We ran r²SCAN on Cd2Li2Na2Se3S (C2, monoclinic) and found that its electron band mass is 0.19 m_0.
We ran GGA-PBEsol on Cd5ZnSe2Te4 (P3m1) (remark: doubtful: the gap is so narrow that the bands may be inverted) and found that its electron band mass is 0.05 m_0.
We ran GGA-PBEsol on Ca2SrI6 (P-62m) and found that its electron band mass is 0.53 m_0.
We ran rVV10 on PbLi2GeTeS2Se (Cm, monoclinic) (remark: doubtful) and found that its electron band mass is 0.35 m_0.
When PtHf3S7Te (R3m, rhombohedral) is calculated with MS-PBEl, the electron band mass is 0.55 m_0.
When Au2K3CsSb2 (Pm, monoclinic) is calculated with TASK, the electron band mass is 0.45 m_0.
When Mg4STe3 (R3m, rhombohedral) is calculated with r²SCAN, the electron band mass is 0.26 m_0.
We ran DFT-LDA on Al4Ga3InP8 (R3m, rhombohedral) and found that its electron band mass is 0.36 m_0.
We ran r²SCAN+D3(BJ) on C3BrN (P21/m, monoclinic) and found that its electron band mass is 1.01 m_0.
We ran BEEF-vdW on NaLiS2 (P-6m2) and found that its electron band mass is 0.32 m_0.
When MgGaInO4 (Imma, orthorhombic) is calculated with r²SCAN, the electron band mass is 0.29 m_0.
When RhYLi2O4 (P2/m, monoclinic) is calculated with TASK (remark: doubtful), the electron band mass is 2.14 m_0.
We ran r²SCAN on LiNaKAsS4 (I-4, tetragonal) and found that its electron band mass is 0.84 m_0.
When Zn5S2SeTe2 (R3m, rhombohedral) is calculated with GGA-PBEsol, the electron band mass is 0.10 m_0.
When Cs2CdSe2 (Ibam) is calculated with SCAN+rVV10, the electron band mass is 0.27 m_0.
When ZnGeAsSb (Cc, monoclinic) is calculated with HSE, the electron band mass is 0.04 m_0.